First-principles data

La2CoN3 (space group Immm) by DFT (r2SCAN) → avg. Bader charge (La) 1.84 e, avg. Bader charge (Co) 0.88 e, avg. Bader charge (N) -1.52 e
triclinic C<sub>17</sub>H<sub>15</sub>BrO<sub>2</sub>S (space group #2) by r2SCAN+rVV10 → average volume per atom 9.8 Å^3/atom